First-principles data

MACE-MPA-0 (machine-learned potential) gives B1 W2 [No. 140] (-0.75% [001] uniaxial strain) a ΔE vs. the undeformed cell of 0.729 meV per atom and a stress along the uniaxial loading direction (positive for tension) of -2.542 GPa.
PET-OMat-S (machine-learned potential) predicts that As1 Au1 C2 Ti4 [No. 187] (+4.5% axial strain along [11-20] at fixed cross-section) has a ΔE vs. the undeformed cell of 18.59 meV per atom and a stress along the uniaxial loading direction (positive for tension) of 9.458 GPa.
PET-OMat-S (machine-learned potential) predicts that Rh4NiCu5 [P3m1] (+1% biaxial strain in the (0001) plane) has a ΔE vs. the undeformed cell of 2.734 meV per atom and a half-trace of the in-plane stress tensor (compression negative) of 3.276 GPa.
PET-OMat-S (machine-learned potential) gives Al3 As5 In4 Sb2 [No. 160] (-2.4% (10-10) biaxial strain, out-of-plane dimension fixed) a ΔE vs. the undeformed cell of 13.35 meV per atom and a half-trace of the in-plane stress tensor (compression negative) of -3.235 GPa.
PET-OMat-S (machine-learned potential) gives Ag5 Al9 Pd1 [No. 146] (biaxial ε∥ = +2.4%, (10-10) plane) a ΔE vs. the undeformed cell of 7.694 meV per atom and a half-trace of the in-plane stress tensor (compression negative) of 2.792 GPa.
Stillinger-Weber (force field) predicts that Hg5SSeTe3 [R3m] (+1.6% biaxial strain in the (0001) plane) has a ΔE vs. the undeformed cell of 3.768 meV per atom and a half-trace of the in-plane stress tensor (compression negative) of 1.222 GPa.
PET-OMAD-S+D3(BJ) (machine-learned potential) gives a nanosheet of In1 Se1 (-0.8% uniaxial strain along the shortest lattice vector) a ΔE vs. the undeformed cell of 0.352 meV per atom and a σ2D (uniaxial, tensile positive) of -0.401 N/m.
DFT-PBEsol predicts that a nanosheet of Ge2 S3 Te1 (in-plane strain: +1.6%, biaxial) (remark: doubtful) has a ΔE vs. the undeformed cell of 5.168 meV per atom.
DFT-r2SCAN predicts that As4 Hg1 Mg1 Pb2 [No. 82] (biaxial ε∥ = +1%, (001) plane) has a ΔE vs. the undeformed cell of 0.965 meV per atom and a half-trace of the in-plane stress tensor (compression negative) of 0.540 GPa.
DFT-PBEsol predicts that CuAu-ordered Ga2PAs [P-4m2] (+2% biaxial strain in the (001) plane) has a ΔE vs. the undeformed cell of 6.224 meV per atom and a half-trace of the in-plane stress tensor (compression negative) of 2.377 GPa.
PET-OMat-S (machine-learned potential) predicts that B2 Co3 Sm1 [No. 191] (-2.4% [0001] uniaxial strain) has a ΔE vs. the undeformed cell of 2.610 meV per atom and a stress along the uniaxial loading direction (positive for tension) of -3.182 GPa.
MACE-MPA-0 (machine-learned potential) gives As3 Hf1 Ni4 P1 Ti1 Zr1 [No. 6] (biaxial ε∥ = +2%, (001) plane) a ΔE vs. the undeformed cell of 8.050 meV per atom and a half-trace of the in-plane stress tensor (compression negative) of 4.057 GPa.